DFT results

[DFT (PBEsol)] tetragonal PbTiO3 (P4mm), temperature: 300: largest principal value of the PBEsol BTE lattice thermal conductivity tensor at 300 K = 5.50 W/mK, directionally averaged isotopically pure lattice thermal conductivity κ_lat at 300 K from the Boltzmann transport equation with the PBEsol functional = 4.76 W/mK, τ_4ph⁻¹/τ_tot⁻¹ of heat-carrying modes (300 K, BTE, PBEsol) = 17.5 %, Λ50 (PBEsol phonon BTE, 300 K) = 12.4 nm, κ_lat (a axis, 300 K, PBEsol BTE) = 5.50 W/mK, κL along b at 300 K (BTE, PBEsol) = 5.50 W/mK; vs expt.: thermal conductivity = 2 W/(m K) (single crystal)
[r2SCAN meta-GGA] monoclinic Sc3ZrN3 (C2/m, No. 12): E_form = -1.8 eV per atom
[r2SCAN meta-GGA] orthorhombic Ti3ZnO (Cmcm, No. 63): density = 5.58 g/cm^3, energy above the convex hull of competing phases = 0 meV per atom, E_coh per atom = 4.96 eV per atom, DOS(EF) = 0.61 per eV per atom
[Boltzmann equation in r2SCAN+U] monoclinic BaMn2O(AsO4)2 (C2, No. 5): off-diagonal share of the phonon thermal conductivity at 300 K in an r2SCAN+U BTE calculation = 7.19 %, mean relative phonon linewidth at 300 K (BTE, r2SCAN+U) = 1.95 %